NH4Fe(HAsO4)2 [P-1] / r2SCAN+U / enthalpy of formation -1.12 eV per atom
Cu14ZnAs [Amm2] / DFT (r2SCAN) / enthalpy of formation 0.02 eV per atom
C15H10ClN3O5 [P-1] / r2SCAN+rVV10 / enthalpy of formation -0.14 eV per atom
La10C4I15 [P-1] / r2SCAN+rVV10 / enthalpy of formation -1.49 eV per atom